At the HSE06 hybrid DFT level, the point defect Cu(V) (6-fold site) in B2 V3 in No. 127 (with 8.33% copper) shows an average DOS within approximately ±0.4 eV of the Fermi level of 0.296 states/eV per atom.

At the DFT (PBEsol) level, the (110) face of Al2 Se1 Si1 in No. 122 (thickness t = 4.0 Å) shows an electron affinity (EA) of 4.0 eV.

According to HSE06 hybrid DFT, cubic Mg₃N₂ has a unit-cell edge length a of 9.919 Å. Experiment gives it a = 9.97 Å (cI80).

At the TM level, Zn substituting for Ga (site 1 of 3) in InGa5P4As2 in C222 (1 in 10) shows a calculated largest E_g near the Fermi energy of 1.085 eV and a calculated energy of the lowest unoccupied state relative to the highest occupied state of 0.000 eV.

At the HSE06 hybrid DFT level, the (11-20) surface of InGaNAs in R3m (9.3 Å film) shows a calculated E_gap of 0.4 eV.

At the HSE06 hybrid DFT level, As1 S3 Sc4 in No. 139 (remark: doubtful: it includes the strain energy of another functional's geometry) shows a ΔE_f of -1.9 eV/atom.

According to DFT (PBEsol), Hf6GeAs2 in P31m has an average DOS within approximately ±0.4 eV of the Fermi level of 0.451 states/eV per atom.

According to r2SCAN+D3(BJ), HfZr2Se2Te4 in Cm has a ΔE_f of -1.2 eV/atom.